DFT results

Li3Ca2SbO6 (space group Fddd, orthorhombic), temperature: 300, grain: 20 | Boltzmann equation in r2SCAN | mean width of the phonons, as a share of their frequency, at 300 K by the Boltzmann equation in r2SCAN: 11.90 %
Y4Ga2O (space group I4/mmm, tetragonal), temperature: 300 | Boltzmann equation in r2SCAN | mean width of the phonons, as a share of their frequency, at 300 K by the Boltzmann equation in r2SCAN: 22.18 %
tetragonal LiInO2 | Boltzmann equation in r2SCAN | mean width of the phonons, as a share of their frequency, at 300 K by the Boltzmann equation in r2SCAN: 19.91 %
MgAlCrS4 (space group Pnma, orthorhombic), temperature: 300 | Boltzmann equation in r2SCAN+rVV10 | mean width of the phonons, as a share of their frequency, at 300 K by the Boltzmann equation in r2SCAN: 0.83 % | share of the lattice thermal conductivity that is tunnelling between modes at 300 K by the Boltzmann equation in r2SCAN: 3.38 %
NaB3H8 (space group Pmn21, orthorhombic) | Boltzmann equation in r2SCAN+rVV10 | mean width of the phonons, as a share of their frequency, at 300 K by the Boltzmann equation in r2SCAN: 19.40 %
CaGeTe2 (space group R-3m, rhombohedral), temperature: 300 | Boltzmann equation in r2SCAN | mean width of the phonons, as a share of their frequency, at 300 K by the Boltzmann equation in r2SCAN: 26.50 %
NaCa3Si2N5 (space group C2/c), temperature: 300 | Boltzmann equation in r2SCAN | mean width of the phonons, as a share of their frequency, at 300 K by the Boltzmann equation in r2SCAN: 2.01 % | share of the lattice thermal conductivity that is tunnelling between modes at 300 K by the Boltzmann equation in r2SCAN: 24.26 %
SrCaYRuO6 (space group P21, monoclinic), temperature: 300 | Boltzmann equation in r2SCAN | mean width of the phonons, as a share of their frequency, at 300 K by the Boltzmann equation in r2SCAN: 2.70 % | share of the lattice thermal conductivity that is tunnelling between modes at 300 K by the Boltzmann equation in r2SCAN: 17.00 %
KBrO3 (space group R3m) | Boltzmann equation in r2SCAN | mean width of the phonons, as a share of their frequency, at 300 K by the Boltzmann equation in r2SCAN: 25.90 %
CsAgTe2 (space group C2/m, monoclinic) | Boltzmann equation in r2SCAN+rVV10 | mean width of the phonons, as a share of their frequency, at 300 K by the Boltzmann equation in r2SCAN: 6.88 %
SrAgTeF (space group P4/nmm) | Boltzmann equation in r2SCAN | mean width of the phonons, as a share of their frequency, at 300 K by the Boltzmann equation in r2SCAN: 9.57 %
La4Te7 (space group P-4b2, tetragonal), temperature: 300 | Boltzmann equation in r2SCAN+rVV10 | mean width of the phonons, as a share of their frequency, at 300 K by the Boltzmann equation in r2SCAN: 0.98 % | share of the lattice thermal conductivity that is tunnelling between modes at 300 K by the Boltzmann equation in r2SCAN: 10.35 %
Ca5VO6 (space group C2/m, monoclinic) | Boltzmann equation in r2SCAN | mean width of the phonons, as a share of their frequency, at 300 K by the Boltzmann equation in r2SCAN: 1.26 %
Mg3MnTe4 (space group P-3m1, trigonal), temperature: 300, grain: 50 | Boltzmann equation in r2SCAN | mean width of the phonons, as a share of their frequency, at 300 K by the Boltzmann equation in r2SCAN: 5.51 % | share of the lattice thermal conductivity that is tunnelling between modes at 300 K by the Boltzmann equation in r2SCAN: 14.08 %
Na6OTe2 (space group Fm-3m, cubic), temperature: 300, grain: 20 | Boltzmann equation in r2SCAN | mean width of the phonons, as a share of their frequency, at 300 K by the Boltzmann equation in r2SCAN: 33.99 %
Bi3AsS3 (space group R3m, rhombohedral), temperature: 300 | Boltzmann equation in r2SCAN+rVV10 | mean width of the phonons, as a share of their frequency, at 300 K by the Boltzmann equation in r2SCAN: 2.88 % | share of the lattice thermal conductivity that is tunnelling between modes at 300 K by the Boltzmann equation in r2SCAN: 6.72 %
Sc3GaO6 (space group Ia-3, cubic), temperature: 300 | Boltzmann equation in r2SCAN | mean width of the phonons, as a share of their frequency, at 300 K by the Boltzmann equation in r2SCAN: 2.22 %
La2ZnO4 (space group P42/ncm, tetragonal), temperature: 300 | Boltzmann equation in r2SCAN | mean width of the phonons, as a share of their frequency, at 300 K by the Boltzmann equation in r2SCAN: 22.81 %
Pd6Ag3Sn (space group C2/m, monoclinic), temperature: 300 | Boltzmann equation in r2SCAN | mean width of the phonons, as a share of their frequency, at 300 K by the Boltzmann equation in r2SCAN: 2.77 % | share of the lattice thermal conductivity that is tunnelling between modes at 300 K by the Boltzmann equation in r2SCAN: 14.31 %
W5N6 (space group P63/mcm, hexagonal), temperature: 300, grain: 20 | Boltzmann equation in r2SCAN | mean width of the phonons, as a share of their frequency, at 300 K by the Boltzmann equation in r2SCAN: 0.77 % | share of the lattice thermal conductivity that is tunnelling between modes at 300 K by the Boltzmann equation in r2SCAN: 3.00 %
Ba3Sn2 (space group P4/mbm, tetragonal), temperature: 300 | Boltzmann equation in r2SCAN | mean width of the phonons, as a share of their frequency, at 300 K by the Boltzmann equation in r2SCAN: 2.11 % | share of the lattice thermal conductivity that is tunnelling between modes at 300 K by the Boltzmann equation in r2SCAN: 8.12 %
SrSn3S4 (space group Pm, monoclinic) | Boltzmann equation in r2SCAN+rVV10 | mean width of the phonons, as a share of their frequency, at 300 K by the Boltzmann equation in r2SCAN: 8.61 %
Na2TiGeO5 (space group P4/nmm) | Boltzmann equation in r2SCAN | mean width of the phonons, as a share of their frequency, at 300 K by the Boltzmann equation in r2SCAN: 12.41 %
HgGaSbTe (space group R3m, rhombohedral), temperature: 300, grain: 1 | Boltzmann equation in r2SCAN+rVV10 | mean width of the phonons, as a share of their frequency, at 300 K by the Boltzmann equation in r2SCAN: 4.49 % | share of the lattice thermal conductivity that is tunnelling between modes at 300 K by the Boltzmann equation in r2SCAN: 4.11 %
AcAgOS (space group P4/nmm, tetragonal) | Boltzmann equation in r2SCAN | mean width of the phonons, as a share of their frequency, at 300 K by the Boltzmann equation in r2SCAN: 9.45 %
Sr2AuSb (space group Fm-3m) | Boltzmann equation in r2SCAN | mean width of the phonons, as a share of their frequency, at 300 K by the Boltzmann equation in r2SCAN: 18.45 %
Gd4Te7 (space group P2, monoclinic), temperature: 300 | Boltzmann equation in r2SCAN+rVV10 | mean width of the phonons, as a share of their frequency, at 300 K by the Boltzmann equation in r2SCAN: 1.40 % | share of the lattice thermal conductivity that is tunnelling between modes at 300 K by the Boltzmann equation in r2SCAN: 9.00 %
Ag2GeS3 (space group Cmc21, orthorhombic) | Boltzmann equation in r2SCAN | mean width of the phonons, as a share of their frequency, at 300 K by the Boltzmann equation in r2SCAN: 10.82 %
Cu2AlSe3 (space group Cc, monoclinic) | Boltzmann equation in r2SCAN | mean width of the phonons, as a share of their frequency, at 300 K by the Boltzmann equation in r2SCAN: 1.39 %
Ho2C2Te (space group C2/m, monoclinic), temperature: 300, grain: 20 | Boltzmann equation in r2SCAN | mean width of the phonons, as a share of their frequency, at 300 K by the Boltzmann equation in r2SCAN: 1.58 % | share of the lattice thermal conductivity that is tunnelling between modes at 300 K by the Boltzmann equation in r2SCAN: 1.00 %
CsAsTe2 (space group P21/c, monoclinic) | Boltzmann equation in r2SCAN+rVV10 | mean width of the phonons, as a share of their frequency, at 300 K by the Boltzmann equation in r2SCAN: 10.66 %
Ba2AgInO4 (space group P4/mbm, tetragonal), temperature: 300 | Boltzmann equation in r2SCAN | mean width of the phonons, as a share of their frequency, at 300 K by the Boltzmann equation in r2SCAN: 11.56 %